DFT results

Task: estimate the DFT-HSE06 result for the (001) facet of Au<sub>4</sub>Ag<sub>3</sub>Sn<sub>2</sub> intermetallic [C2/m] (slab thickness = 17.1 Å).
Answer: electron work function 4.24 eV

Q: What does r²SCAN+rVV10 give for the (010) facet of NbW intermetallic [Cmmm] (slab thickness = 9.1 Å)?
A: The electron work function is 4.78 eV.

Task: estimate the DFT-PBEsol result for the (0001) facet of Pt<sub>2</sub>AuAg<sub>3</sub> intermetallic [P-3m1] (slab thickness = 14.1 Å) (remark: doubtful).
Answer: electron work function 5.06 eV

Q: What does DFT-PBEsol give for the (11-20) facet of platinum zinc germanide Pt<sub>2</sub>ZnGe<sub>2</sub> [P-3m1] (slab thickness = 8.6 Å)?
A: The electron work function is 4.55 eV.

Task: estimate the HSEsol result for the (11-20) facet of TiCuAl intermetallic [P-6m2] (slab thickness = 8.4 Å).
Answer: electron work function 4.56 eV

Q: What does DFT-PBEsol give for the (010) facet of LaPSe [Pnma] (slab thickness = 11.6 Å)?
A: The electron work function is 4.08 eV.

Task: estimate the DFT-r2SCAN result for the (110) facet of Sc<sub>2</sub>ZrPd<sub>3</sub> intermetallic [P4/mmm] (slab thickness = 9.1 Å).
Answer: electron work function 3.65 eV

Task: estimate the DFT-HSE06 result for the (100) facet of Y<sub>4</sub>Ru<sub>3</sub>Ni intermetallic [I4/mmm] (slab thickness = 7.1 Å).
Answer: electron work function 3.73 eV